Calculated properties

Calculations on Ge5As2Te (space group C2/m) with HSE06 yield a theoretical bandgap of 0.19 eV.